Calculated properties

HSE06 predicts that the (11-20) facet of ordered BaSe0.5Te0.5 (No. 166) (9.5 Å film) has a mean NN distance of 3.217 Å, a slab thickness between the outermost nuclei of 7.477 Å and a smallest interatomic separation of 3.154 Å.
r²SCAN+rVV10 predicts that a neutral Ni vacancy (site 5 of 6) in Pt2Ni6Ge3Si5 (Pm) (32-atom cell) has a DOS near EF (about ±0.4 eV) of 0.297 states/eV per atom.
vdW-DF2 predicts that MgLaCuP2 (No. 156) has a mh* (harmonic average over directions) of 0.449 m0.
r²SCAN predicts that the (110) surface of RhPtGe (F-43m) (8.1 Å film) has a γ_surf of 1.68 J/m2.
MACE-MPA-0 (machine-learned potential) gives a Pb atom occupying a Ti lattice site in C54 TiSi2 (No. 70) (1 in 12) a substitutional energy of 5.23 eV.
PBEsol gives Sn substituting for Al in Ti5Al2C3 (R-3m) (1 in 8) a DOS near EF (about ±0.4 eV) of 0.335 states/eV per atom.
r²SCAN+SOC gives the (1 1 0) facet of Zr6N5 (No. 12) (9.3 Å film) a DOS near EF (about ±0.2 eV) of 0.450 states/eV per atom.
HSE06 gives C14 TaCo2 (No. 194) a DOS near EF (about ±0.4 eV) of 0.436 states/eV per atom, a spin polarization near the Fermi level of 8.34 % and a largest local spin magnetic moment μ_spin of 2.211 Bohr magnetons.
r²SCAN gives an Al atom occupying a Pb lattice site (site 4 of 4) in Pb7STe6 (No. 2) (1 in 14) a substitutional energy of 0.47 eV.
r²SCAN+rVV10 gives B4PN3 (No. 44) a mh* (harmonic average over directions) of 0.788 m0.
r²SCAN gives a neutral N monovacancy (site 2 of 5) in Ta3W5C3N5 (No. 6) (32-atom cell, from the pure elements) a formation energy of 1.42 eV.
r²SCAN gives In substituting for Zn in BaSr4Zn (P4/mmm) (1 in 4) an a of 4.087 Å, a cell parameter along the c axis of 17.52 Å, a ⟨dNN⟩ (dopant site, 8-fold coordination) of 3.467 Å and a relative change in volume per atom of 1.446 %.
PBEsol predicts that neutral H at an interstitial site in ordered V3W0.5Mo0.5 (No. 38) (32-atom cell) has a DOS near EF (about ±0.4 eV) of 1.174 states/eV per atom.
BEEF-vdW gives a neutral Pd monovacancy (10-fold site) in Pd7InBi2Te2 (No. 139) (24-atom cell, from the pure elements) (remark: doubtful: it includes the strain energy of another functional's geometry) a formation energy of 0.69 eV.
r²SCAN gives a neutral Au monovacancy (4-fold site) in La2Au3ZnGa4 (No. 115) (30-atom cell) a DOS near EF (about ±0.4 eV) of 0.460 states/eV per atom.
r²SCAN predicts that tI32-BaGe3 has a DOS near EF (about ±0.4 eV) of 0.405 states/eV per atom, a G_VRH of 33.11 GPa, a modulus of elasticity (Hill average) of 81.24 GPa, an elastic stiffness constant C11 of 79.87 GPa, an elastic stiffness constant C12 of 35.52 GPa and an elastic stiffness constant C13 of 26.68 GPa.
HSE06 gives NaHg5S6 (No. 1) (close pair) a calculated largest energy gap near the Fermi level of 1.317 eV and a calculated energy of the lowest unoccupied state relative to the highest occupied state of 0.358 eV.
LDA predicts that the (1 1 0) facet of TiVMoCo (No. 99) (6.4 Å film) has a calculated bandgap of 0.00 eV.
optB88-vdW gives a neutral S self-interstitial in Pt3S2Se2Te2 (No. 8) (36-atom cell) a DOS near EF (about ±0.4 eV) of 0.261 states/eV per atom.
When AlSb (F-43m) is measured, the shear modulus is 33 GPa (polycrystal, 298 K), the Young's modulus is 79.4 GPa (zincblende, isotropic polycrystal average), the C11 is 89.4 GPa (ZnS type, single crystal, adiabatic), the C12 is 44.3 GPa (cubic ZnS structure) and the C44 is 41.55 GPa (sphalerite, 300 K, ultrasonic wave propagation). r²SCAN gives zincblende AlSb a G_VRH of 32.49 GPa, a modulus of elasticity (Hill average) of 81.62 GPa, an elastic stiffness constant C11 of 86.09 GPa, an elastic stiffness constant C12 of 40.55 GPa, an elastic stiffness constant C44 of 41.24 GPa and a highest phonon frequency at q = 0 for the cell used in the calculation of 342.8 cm^-1.
HSE06 gives the (1 0 0) facet of HfZrAg (No. 107) (8.0 Å film) a calculated bandgap of 0.00 eV.
HSE06 gives MgZn2HgSSe3 (No. 6) a calculated bandgap of 1.73 eV.
HSE06 gives Mn2In3 (No. 83) (remark: not the ground state) a calculated bandgap of 0.00 eV.
r²SCAN predicts that a H atom occupying an O lattice site (4-fold site) in hexagonal La2O3 (1 in 27) (remark: doubtful) has a total magnetic moment per cell of 0.001 Bohr magnetons and a largest local spin magnetic moment μ_spin of 0.000 Bohr magnetons.
r²SCAN-L gives SrLa2P (No. 160) a DOS near EF (about ±0.2 eV) of 1.470 states/eV per atom and an average Fermi velocity of 1.834 10⁵ m/s.
MS2 predicts that a neutral Sc monovacancy (6-fold site) in Sc3Al3N2O6 (No. 12) (28-atom cell, from the pure elements) (remark: doubtful: it includes the strain energy of another functional's geometry) has a formation energy of 9.38 eV.
HSEsol predicts that a neutral N vacancy (next to 2 B) in Al2B4N3P3 (C222) (48-atom cell) (remark: doubtful: the moment doesn't fit the electron count, so bands are partly filled on this k-mesh) has a calculated largest energy gap near the Fermi level of 1.050 eV, a calculated energy of the lowest unoccupied state relative to the highest occupied state of 0.000 eV, a total magnetic moment per cell of 0.745 Bohr magnetons and a largest local spin magnetic moment μ_spin of 0.111 Bohr magnetons.
PBEsol gives an Al atom occupying a Zn lattice site (next to 3 Au and 9 Zn) in AuZn5 (No. 189) (3.33% Al) a DOS near EF (about ±0.4 eV) of 0.221 states/eV per atom.
OFR2 predicts that a neutral Te monovacancy (site 2 of 8) in Bi4Sb2SeTe8 (No. 156) (45-atom cell, from the pure elements) (remark: doubtful: it includes the strain energy of another functional's geometry) has a formation energy of 1.83 eV.
HSE06 gives the (11-20) facet of Sr6Pt2Au (No. 162) (14.8 Å film) (remark: doubtful: it includes the strain energy of another functional's geometry) a γ_surf of 0.57 J/m2.
rev-vdW-DF2 predicts that a neutral Au monovacancy (10-fold site) in Au8CuSn2 (No. 71) (33-atom cell, from the pure elements) (remark: doubtful: it includes the strain energy of another functional's geometry) has a formation energy of 0.63 eV.
vdW-DF-cx gives a Pb atom occupying a Sn lattice site in SrLa2Sn2 (No. 127) (1 in 12) a DOS near EF (about ±0.4 eV) of 0.810 states/eV per atom.